We ran rev-vdW-DF2 on the reaction Sc(CH3C(CH2)CH3)Cp2* → ScCp2* + CH3C(CH2)CH3* on Al/Sc-terminated Al3Sc(111) (remark: this method missed its lab check; the path may rise further; only an estimate, as no saddle converged) and found that its forward barrier E_a,fwd, referenced to the adsorbed reactant is 0.04 eV.
We ran HSE06 (partly with r2SCAN force constants) + T-matrix and Boltzmann transport on a vacancy on O's site in rutile SnO2 (P42/mnm) (neutral, 1e20 defects/cm³, 300 K, relaxation-time approximation) (remark: the same calculation in r2SCAN missed its lab check; a lower structure may have been missed; this charge state may not be the stable one) and found that its ν at 50% cumulative κ_L is 3.2 THz and its mean free path below which phonons carry 50% of the heat is 31 nm.